When Cd3Zn2S5 in Cm is calculated with HSE06, the calculated widest band gap in the vicinity of the Fermi level is 2.328 eV and the calculated occupied-unoccupied gap is 2.328 eV.

We ran LDA+U+SOC on GdNi2 in Fd-3m and found that its density of states N(E) averaged over approximately E<sub>F</sub> ± 0.4 eV is 0.645 states/eV per atom, its maximum local spin moment is 6.908 μB and its largest magnitude of the atomic orbital moment μ<sub>L</sub> is 0.010 μB.

We ran r²SCAN+D3(BJ)-ATM on the (11-20) surface of MgCdSTe in R3m (8.6 Å film) and found that its ionization energy is 5.77 eV.

We ran LDA on Si at the In position in CuAu-ordered CuInS<sub>2</sub> in P-4m2 (on 1 of 8 sublattice sites) (remark: doubtful: it includes the strain energy of another functional's geometry) and found that its substitution energy is 1.09 eV.

We ran MACE-MPA-0 (machine-learned potential) on SrCaHgAs<sub>2</sub> in Cmc2<sub>1</sub> and found that its frequency of the lowest Γ-point optical mode (negative values denote imaginary frequencies) is 43.89 cm-1.

When In at the Cd position (site 4 of 4) in Cd<sub>4</sub>ZnS<sub>4</sub>Se in Imm2 (on 1 of 12 sublattice sites) is calculated with r²SCAN+D3(BJ)-ATM, the substitution energy is 1.10 eV.

We ran PBEsol on a (001) slab of CaPdAs<sub>2</sub> in Cmcm (thickness t = 9.3 Å) and found that its WF is 4.07 eV.

We ran PBEsol on a neutral Al-on-Mo antisite in MoAl<sub>2</sub> in Cmcm (36-atom host supercell, Al-rich regime) and found that its ΔE<sub>f</sub> is 0.39 eV.

When a sheet of ScAlCl6 in R3 (1 layer) is calculated with HSE06, the E<sub>vac</sub> − E<sub>CBM</sub> is 3.58 eV.

When a neutral F vacancy in Fr2HgF6 in Fm-3m (36-atom cell) is calculated with MS-PBEl (remark: doubtful: the average over energy may be far from the value at the Fermi level itself, and can even change the other way), the density of states N(E) averaged over approximately E<sub>F</sub> ± 0.4 eV is 0.601 states/eV per atom.

We ran r²SCAN+rVV10 on the (100) surface of Mg4AgCu in I422 (9.7 Å film) and found that its surface energy per unit area is 1.19 J m-2.

We ran r²SCAN on the (10-10) surface of In6N3PAs2 in P31m (11.5 Å film) and found that its E<sub>vac</sub> − E<sub>CBM</sub> is 4.66 eV.

When a sheet of Pt2SSe3 is calculated with WC (remark: doubtful), the E<sub>vac</sub> − E<sub>CBM</sub> is 4.52 eV.

When a (110) slab of NbNiSn in F-43m (thickness t = 10.5 Å) is calculated with PBEsol, the WF is 4.64 eV.

We ran PBEsol on In at the Ge position in a sheet of SnGeTe<sub>3</sub> (on 1 of 6 sublattice sites) and found that its substitution energy is 0.03 eV.

When As at the Bi position (site 3 of 3) in Y<sub>4</sub>SbBi<sub>3</sub> in P2/c (on 1 of 12 sublattice sites) is calculated with HSE06, the substitution energy is -1.02 eV.

When a neutral Hf vacancy in Sc<sub>2</sub>HfSiO<sub>7</sub> in Cm (cell size N<sub>atoms</sub> = 44) is calculated with HSE06, the average outward relaxation of the first-neighbor shell around the defect is 0.166 Å and the largest displacement magnitude among host-lattice atoms is 0.632 Å.

We ran r²SCAN on a (100) slab of In<sub>5</sub>PAs<sub>2</sub>Sb<sub>2</sub> in Imm2 (thickness t = 6.6 Å) and found that its E<sub>vac</sub> − E<sub>CBM</sub> is 4.40 eV.

We ran r²SCAN on a (110) slab of BaAs<sub>2</sub>Te<sub>2</sub>Se<sub>6</sub> in P-1 (thickness t = 13.0 Å) and found that its E<sub>vac</sub> − E<sub>CBM</sub> is 3.94 eV.

When Cu at the Fe position in Ta<sub>3</sub>W<sub>2</sub>Fe in P4/mmm (on 1 of 4 sublattice sites) is calculated with r²SCAN+rVV10, the density of states N(E) averaged over approximately E<sub>F</sub> ± 0.4 eV is 0.717 states/eV per atom, the DOS spin polarization near E<sub>F</sub> is 13.59 %, the total magnetic moment per cell is 2.061 μB and the maximum local spin moment is 1.753 μB.

We ran PBEsol on a neutral Hf vacancy in HfRh<sub>3</sub>B in Pm-3m (35-site supercell, all Δμ = 0 relative to the elemental phases) and found that its ΔE<sub>f</sub> is 4.89 eV.

We ran r²SCAN+rVV10 on CsRb2Cr3Se6 in Cm and found that its magnetic moment is 0.75 Bohr magnetons per atom.

We ran HISS on the (001) surface of ScFe4P2 in P42/mnm (8.8 Å film) (remark: doubtful) and found that its WF is 4.17 eV.

We ran vdW-DF3-opt2 on Hf at the Ta position (next to 4 Mo and 4 Ta) in Ta<sub>7</sub>Mo in P-1 (on 1 of 28 sublattice sites) and found that its density of states N(E) averaged over approximately E<sub>F</sub> ± 0.4 eV is 1.203 states/eV per atom.

When MnIr5 in Cmmm is calculated with PBEsol, the aggregate compressional wave velocity V<sub>P</sub> is 5.575 km/s, the polycrystalline transverse sound velocity is 3.301 km/s and the θ<sub>D</sub> from elastic constants is 455.6 K.

When PdNiSn<sub>2</sub> in P-3m1 is calculated with PBEsol (remark: without LO-TO splitting), the top zone-centre optical mode is 246 cm-1.

We ran r²SCAN+rVV10 on a neutral Ni-on-Fe antisite in CrFeNi6 in P4/mmm (32-atom cell) and found that its density of states N(E) averaged over approximately E<sub>F</sub> ± 0.4 eV is 0.964 states/eV per atom, its DOS spin polarization near E<sub>F</sub> is -1.45 %, its total magnetic moment per cell is 34.48 μB and its maximum local spin moment is 3.199 μB.

When a neutral Ta vacancy in TaPd<sub>5</sub>Zn<sub>4</sub> in P4/mmm (cell size N<sub>atoms</sub> = 40) is calculated with r²SCAN, the density of states N(E) averaged over approximately E<sub>F</sub> ± 0.4 eV is 0.324 states/eV per atom.

When P at the Te position in LaYBiTe in R3m (on 1 of 7 sublattice sites) is calculated with optB88-vdW (remark: doubtful: it includes the strain energy of another functional's geometry), the substitution energy is -0.34 eV.

We ran HSE06 on Sb at the Hg position (site 2 of 2) in CdHg<sub>3</sub>Se<sub>4</sub> in Pmn2<sub>1</sub> (16.7% Sb doping) and found that its calculated widest band gap in the vicinity of the Fermi level is 0.945 eV and its calculated occupied-unoccupied gap is 0.000 eV.

We ran PBEsol+DMFT on NbTe3 in P21/m and found that its largest screened d-shell local moment in the paramagnetic phase is 0.170 μB, its highest instantaneous on-site magnetic moment of the d electrons is 1.758 μB and its mass enhancement factor is 1.093.

We ran HSE06 on the (11-20) surface of Hf2AsP in P63/mmc (5.5 Å film) and found that its density of states N(E) averaged over approximately E<sub>F</sub> ± 0.2 eV is 0.285 states/eV per atom.